DFT results

* MgV2O5 (Cmcm), +1.2% uniaxial strain along [001]: PBEsol+DMFT largest lasting moment of a d shell in the paramagnet 1.020 μB, largest instantaneous moment of a d shell 1.593 μB
* PdTa2 (I4/mcm, no. 140): PBEsol+DMFT largest lasting moment of a d shell in the paramagnet 0.023 μB, largest instantaneous moment of a d shell 0.892 μB, mass enhancement of the quasiparticles 1.004